Simulation summary

AlPd₂ (Pnma), neutral Al vacancy, aluminum chemical potential at its upper limit by r²SCAN => E_form 2.97 eV